gaseous ScCl3(NHMe2) (name: trichloro(dimethylamine)scandium) was studied in ωB97M-V without VV10//ωB97X-D3(BJ) (remark: not checked against measurements), where its mean static electronic polarizability ⟨α⟩ equals 16.3 Å³.

Within r2SCAN-D4/SMD//B3LYP-D4, the cleavage of the Si–N bond by H₃PO₄ in water for the Si(NH₂)₃-N(CH₃)SiH₃ cluster model of SiCN (explicit solvation by 3 further H2O, 1 mol dm⁻³ etchant, by an associative mechanism) (remark: this method missed its lab check; the change with temperature is unreliable; probably overstates the barrier, as another protonated group would leave first; ωB97M-V's Si-N barriers are far below those from measured etch rates) is found to have a decadic logarithm of the Eyring–Polanyi rate per bond in s⁻¹ at 80 °C with etchant at 1 mol dm⁻³ of 7.5 and a decadic logarithm of the Eyring–Polanyi rate per bond in s⁻¹ at 160 °C with etchant at 1 mol dm⁻³ of 8.4.